HfO₂ with an O vacancy on a threefold site next to Nb and Sr (Δμ(O) = −1 eV) by HSE -> energy depth of the first captured electron 2.49 eV, optical depth of the first trapped electron 3.50 eV, effective Hubbard U of the defect 0.714 eV, E_B 2.06 eV